Calculated properties

amorphous InGaZnO4 of low density (5.24 g/cm³), In atom (neighbours O at 2.06, 2.10, 2.13, 2.18 and 2.29 Å; H at 2.18 Å; nearest metal Zn at 3.16 Å; 2.18 Å from the defect) at interstitial H (charge 0; as H on metal; nearest metals Zn at 1.7 Å, In at 2.2 Å, Zn at 2.5 Å, Ga at 2.8 Å and In at 3.1 Å) by LAK on r2SCAN geometries (remark: a learned potential made the glass; the structure isn't a minimum in HSE06; this form is never the stable one in HSE06) => atomic s spin population ρ_s in the PAW sphere -0.004 electrons, p-projected spin density integrated over the atomic PAW sphere -0.002 electrons, d spin density integrated over the atom's PAW sphere 0.008 electrons